DFT results

At the rev-vdW-DF2 level, the band of the Si-O stretch of OH bonded to Si (mixed with the motion of the slab's own bonds; bend of OH bonded to Si; the lower in wavenumber of 2 such; 2 modes per cell) at the reacting site after the step Mg-O-H* + HfCl4 → Mg-O-HfCl3* + HCl (earlier: MgCp2 binds at O-H and loses Cp as CpH, then H2O replaces the grafted group's Cp with OH, releasing CpH) on alpha-cristobalite SiO₂ (101) surface carrying 4.9 × 10¹⁴ single silanols/cm² (1.6 nm² cell) (remark: such values missed their lab check in r2SCAN+rVV10; the product may have lower forms) shows a harmonic wavenumber (intensity-weighted mean) of 902 cm-1.